DFT-r2SCAN gives an In atom (with a share of the trapped electrons; neighbours O at 2.21, 2.25, 2.31, 2.35 and 2.40 Å; nearest metal In at 2.84 Å; 5.91 Å from the defect) at interstitial H (charge -1; as a hydroxyl; nearest metals In at 2.5 Å, In at 2.6 Å, In at 2.7 Å, Ga at 2.8 Å and Ga at 3.1 Å) in amorphous In-Ga oxide (In:Ga = 2:1) (remark: such values missed their lab check, which had only other elements; a learned potential made the glass; metals trap two of the electrons, and in HSE06 such forms are almost never as stable as charge +1; includes a lasting rearrangement of the glass) a quadrupole coupling C_Q of ¹¹⁵In of -229 MHz and a field-gradient asymmetry η of 0.19.
LAK on r²SCAN geometries gives an In atom (bonded to 6 O at 2.13 to 2.42 Å) in amorphous In-Zn-O with In:Zn = 5:1 (quenched sample no. 6, free of defects) (remark: such values missed their lab check, which had only other elements; a learned potential made the glass) a quadrupole coupling C_Q of ¹¹⁵In of 233 MHz.
LAK on r²SCAN geometries predicts that an In atom (bonded to 5 O at 2.01 to 2.35 Å) in a-In–Ga–Zn–O with cation ratio In:Ga:Zn = 3:2:1 (quenched sample no. 4, free of defects) (remark: such values missed their lab check, which had only other elements; a learned potential made the glass) has a quadrupole coupling C_Q of ¹¹⁵In of 87 MHz.